crystal & symmetry & system & method & result \\
\hline
ordered Hf0.5Ti0.5O2 & P2/c & - & r²SCAN & electronic permittivity 5.39; lowest optical vibration at Γ 96 cm⁻¹; highest vibration at Γ, with the longitudinal shift 817 cm⁻¹; lowest polar vibration 96 cm⁻¹; static birefringence 2.71 \\
MnPtSb & F-43m & - & r²SCAN & bulk modulus 118 GPa \\
Cu3Se4 & R-3m & (11-23) surface & r2SCAN+rVV10 & surface energy 0.50 J/m² \\
OsIr3Al4 & Im-3m & - & GGA-PBEsol & shear modulus 144 GPa; Young's modulus 363 GPa \\